DFT results

HoNaCl4 in P-1, #2, (010)-oriented surface by r2SCAN+rVV10 → adsorption energy of CO by the try's functional -0.36 eV